According to PBEsol on r2SCAN+rVV10 geometries, a free-standing Hf<sub>0.5</sub>Zr<sub>0.5</sub>O<sub>2</sub> slab (parent phase: polar orthorhombic Pca21, orientation: (001), cation layers: 6) (polar axis c, Hf and Zr in alternate planes, 1×2 cell, with 2 × (OH⁻ added on the positive face and H⁺ added on the negative face), doped with 2 N for O and 1 O vacancy per 53 Å² cell, dopants in the outermost cation layer at the polarization's negative face) (remark: not checked against measurements; includes a lasting rearrangement of the host; sensitive to the arrangement of H) has a change in E<sub>vac</sub>(positive polar face) − E<sub>vac</sub>(negative polar face) due to doping of -1.01 eV. According to r2SCAN on r2SCAN+rVV10 geometries, a free-standing HfO<sub>2</sub> slab (parent phase: polar orthorhombic Pca21, orientation: (001), cation layers: 6) (polar axis c, 1×2 cell, with 2 × (OH⁻ added on the positive face and H⁺ added on the negative face), doped with 1 Si for Hf per 52 Å² cell, dopants in the middle layers) (remark: not checked against measurements; sensitive to the arrangement of H; its sign can depend on which middle layer the dopants took) has a change in E<sub>vac</sub>(positive polar face) − E<sub>vac</sub>(negative polar face) due to doping of 1.03 eV. According to r2SCAN+rVV10, a free-standing HfO<sub>2</sub> slab (parent phase: polar orthorhombic Pca21, orientation: (001), cation layers: 6) (polar axis c, 1×2 cell, with 2 × (OH⁻ added on the positive face and H⁺ added on the negative face), doped with 2 Dy for Hf and 1 O vacancy per 52 Å² cell, dopants in the outermost cation layer at the polarization's negative face) (remark: not checked against measurements; sensitive to the arrangement of H) has a change in E<sub>vac</sub>(positive polar face) − E<sub>vac</sub>(negative polar face) due to doping of -0.10 eV. According to LDA on r2SCAN+rVV10 geometries, a free-standing HfO<sub>2</sub> slab (parent phase: polar orthorhombic Pca21, orientation: (001), cation layers: 6) (polar axis c, 1×2 cell, with 2 × (OH⁻ added on the positive face and H⁺ added on the negative face), doped with 2 La for Hf and 1 O vacancy per 52 Å² cell, dopants in the outermost cation layer at the polarization's negative face) (remark: not checked against measurements; includes a lasting rearrangement of the host; sensitive to the arrangement of H) has a change in E<sub>vac</sub>(positive polar face) − E<sub>vac</sub>(negative polar face) due to doping of 0.43 eV.